Simulation summary

V_Ge center in the near-interface region of SiO2-on-Si0.5Ge0.5(001) with Si0.5Ge0.5 strained in plane to Si, 6.2 Å into Si0.5Ge0.5 from interface no. 2, site having 2 Ge and 2 Si atoms as bonding partners by HSE06 (remark: one site in one model; this method missed its lab check) -> isotropic Si-29 hyperfine coupling constant of the atom with the largest spin density, charge state -1 -410.4 MHz
a regular Si-Si bond with added F near the interface of SiO2 on relaxed Si0.25Ge0.75(001), 0.7 Å into the Si0.25Ge0.75 from interface 2 by HSE06 (remark: one site in one model; this method missed its lab check) -> isotropic Si-29 hyperfine coupling constant of the atom with the largest spin density, charge state 0 -452.1 MHz
a Si vacancy near the interface of SiO2 on Si0.75Ge0.25(110) strained to Si, 6.5 Å into the Si0.75Ge0.25 from interface 2, at a site bonded to 2 Ge + 2 Si by HSE06 (remark: one site in one model; this method missed its lab check) -> isotropic Si-29 hyperfine coupling constant of the atom with the largest spin density, charge state +1 -246.0 MHz
S atom replacing the N of an N dangling bond backed by two Si, near the Si3N4 interface on polar GaN faces, a-Si3N4/GaN(000-1) N-face, interface 2, 2.5 Å into the a-Si3N4 by HSE06 (remark: one site in one model; this method missed its lab check) -> isotropic Si-29 hyperfine coupling constant of the atom with the largest spin density, charge state -1 -1054.9 MHz
C vacancy near the interface of nitrided SiO2 on the polar faces of 4H-SiC, 1.3 Å into the 4H-SiC from interface 1, the Si face, (0001), of 4H-SiC against nitrided SiO2, at a site bonded to 4 Si by HSE06 (remark: one site in one model; this method missed its lab check) -> isotropic Si-29 hyperfine coupling constant of the atom with the largest spin density, charge state -1 -393.0 MHz
an O vacancy with added 2 H near the interface of SiO2 on Si(001) (model 3), 5.6 Å into the amorphous SiO2 from interface 1 by HSE06 (remark: one site in one model; the passivant doesn't stay bonded at the defect; its rebonding leaves an atom further out short of a bond; the defect moves or rebonds away from this site; this method missed its lab check) -> isotropic Si-29 hyperfine coupling constant of the atom with the largest spin density, charge state +3 -216.0 MHz
Si vacancy near the interface in a Hf0.5Zr0.5O2/SiO2/Si(001) stack, 4-fold Si-coordinated site in Si, 7.2 Å away from interface 1, where the upper Si(001) face meets SiO2 by HSE06 (remark: one site in one model; the defect moves or rebonds away from this site; this method missed its lab check) -> isotropic Si-29 hyperfine coupling constant of the atom with the largest spin density, charge state -1 -296.7 MHz
silicon vacancy (V_Si) in the vicinity of the Si(001)-Si3N4 interface, 3.8 Å on the Si side of interface 1, site bonded to 4 Si atoms by HSE06 (remark: one site in one model; the defect moves or rebonds away from this site; the carrier is trapped on other atoms nearby; this method missed its lab check) -> isotropic Si-29 hyperfine coupling constant of the atom with the largest spin density, charge state 0 -116.4 MHz